gaseous RuOI2, name: diiodooxoruthenium
functional: binary-encounter-Bethe (BEB) theory on G0W0 levels//ωB97X-D3(BJ)
remark: not checked against measurements; a ground state's spin is unsure
total electron-impact ionization cross section at the peak: 17.4 Å²
electron energy E<sub>max</sub> at peak ionization cross section: 63 eV

gaseous GeCl(NMe2), name: chloro(dimethylamido)germanium
functional: binary-encounter-Bethe (BEB) theory on G0W0 levels//ωB97X-D3(BJ)
remark: this method missed its lab check
total electron-impact ionization cross section at the peak: 15.6 Å²